Computed values

Compound	Case	Method	Remark	Coating-induced spin moment change of the ferromagnetic slab [μB per molecule]
bare Co(0001) surface	ordered monolayer of the phosphonic acid C2H7O3P (R-PO(OH)2 → RPO3H* + ½ H2, R = ethyl), molecular coverage 3.17 nm⁻², 1 per periodic cell	r²SCAN+rVV10 on rev-vdW-DF2 geometries	not checked against measurements; uncertain by about 0.2 μB	0.5